Compound & Symmetry & Method & Result \\
\hline
Nd2(C3H2O6)3·6H2O & R32 & r2SCAN+rVV10 & rms displacement at 298 K (O, c) 0.153 Å; rms displacement at 298 K (O, perpendicular to c) 0.149 Å \\
barium palladium platinum oxide (BaPdPtO6) & P312 & DFT-r2SCAN & rms displacement at 298 K (Ba, c) 0.083 Å; rms displacement at 298 K (Ba, perpendicular to c) 0.109 Å; rms displacement at 298 K (Pd, c) 0.089 Å; rms displacement at 298 K (Pd, perpendicular to c) 0.071 Å; rms displacement at 298 K (Pt, c) 0.089 Å; rms displacement at 298 K (Pt, perpendicular to c) 0.070 Å \\
silver tin telluride (Ag2SnTe3) & Cmc2_1 & r2SCAN+rVV10 & rms displacement at 298 K (Te, a) 0.153 Å; rms displacement at 298 K (Te, b) 0.154 Å; rms displacement at 298 K (Te, c) 0.153 Å \\
zinc zirconium niobium oxide (ZnZrNb2O8) & P2 & DFT-r2SCAN & rms displacement at 298 K (Zn, a) 0.084 Å; rms displacement at 298 K (Zn, b) 0.103 Å; rms displacement at 298 K (Zn, c) 0.078 Å; rms displacement at 298 K (Zr, a) 0.065 Å; rms displacement at 298 K (Zr, b) 0.076 Å; rms displacement at 298 K (Zr, c) 0.074 Å \\
Mg2ZnS3 & Cc & DFT-r2SCAN & rms displacement at 298 K (Mg, a) 0.108 Å; rms displacement at 298 K (Mg, b) 0.108 Å; rms displacement at 298 K (Mg, c) 0.109 Å; rms displacement at 298 K (Zn, a) 0.108 Å; rms displacement at 298 K (Zn, b) 0.108 Å; rms displacement at 298 K (Zn, c) 0.108 Å \\
Rb-Ga compound RbGa3 & I-4m2 & DFT-r2SCAN & rms displacement at 298 K (Rb, c) 0.133 Å; rms displacement at 298 K (Rb, perpendicular to c) 0.141 Å; rms displacement at 298 K (Ga, c) 0.101 Å; rms displacement at 298 K (Ga, perpendicular to c) 0.109 Å \\
Gd1 O8 P2 V1 & C2 & r2SCAN+U & rms displacement at 298 K (P, a) 0.068 Å; rms displacement at 298 K (P, b) 0.061 Å; rms displacement at 298 K (P, c) 0.067 Å; rms displacement at 298 K (O, a) 0.090 Å; rms displacement at 298 K (O, b) 0.086 Å; rms displacement at 298 K (O, c) 0.083 Å \\
Au2Ga2Se3S & C2 & DFT-r2SCAN & rms displacement at 298 K (Au, a) 0.146 Å; rms displacement at 298 K (Au, b) 0.139 Å; rms displacement at 298 K (Au, c) 0.177 Å; rms displacement at 298 K (Ga, a) 0.122 Å; rms displacement at 298 K (Ga, b) 0.110 Å; rms displacement at 298 K (Ga, c) 0.125 Å \\
As4 Cd1 In4 Se1 & R3m & r2SCAN+rVV10 & rms displacement at 298 K (Se, c) 0.112 Å; rms displacement at 298 K (Se, perpendicular to c) 0.127 Å \\
As1 Ba1 Mn1 O6 & P312 & r2SCAN+U & rms displacement at 298 K (O, c) 0.095 Å; rms displacement at 298 K (O, perpendicular to c) 0.093 Å \\
alpha′-Ga2S3 & Cc & DFT-r2SCAN & rms displacement at 298 K (Ga, a) 0.100 Å; rms displacement at 298 K (Ga, b) 0.099 Å; rms displacement at 298 K (Ga, c) 0.093 Å; rms displacement at 298 K (S, a) 0.105 Å; rms displacement at 298 K (S, b) 0.103 Å; rms displacement at 298 K (S, c) 0.108 Å \\
lanthanum bismuth oxide (La4Bi2O9) & P1 & DFT-r2SCAN & rms displacement at 298 K (O, a) 0.122 Å; rms displacement at 298 K (O, b) 0.118 Å; rms displacement at 298 K (O, c) 0.115 Å \\